Calculated properties

Crystal	Symmetry	System	Theory	Result
Hf₂PbSrO₆	#38	uniaxial [010] strain of -1.6%	PBEsol	longest center-to-vertex distance in the O coordination polyhedron 2.148 Å; mean strain normal to the load axis 0.332 %
CuO	#64	(001) plane strained biaxially by -1.2%	r²SCAN+rVV10	longest center-to-vertex distance in the O coordination polyhedron 1.983 Å